the gas-phase dissociative ionization e⁻ + SeO2Cl2 → SeOCl2⁺ + O + 2 e⁻ by ωB97M-V//ωB97X-D3(BJ) (remark: not checked against measurements) => thermochemical onset at 0 K 12.86 eV
CH3CH(CH2)CH3 transfer from adsorbed Ru(CH3CH(CH2)CH3)F4 to the Al-terminated RuAl(100) surface to leave adsorbed RuF4 by r2SCAN+rVV10//rev-vdW-DF2 (remark: the same calculation in rev-vdW-DF2 missed its lab check; only an estimate, as no saddle converged) => Ea from the adsorbed reactant 1.60 eV